DFT (r2SCAN) gives Ti_Si at the (211) twin boundary in C11b MoSi2 (most stable site, one solute atom per 0.85 nm²) a shortest Ti-Si distance from the solute of 2.61 Å, a shortest Ti-Mo distance from the solute of 2.68 Å, an atoms-in-molecules (AIM) charge of the Ti solute atom of 1.31 e and an atomic volume of the Ti solute (Voronoi) of 15.5 Å^3.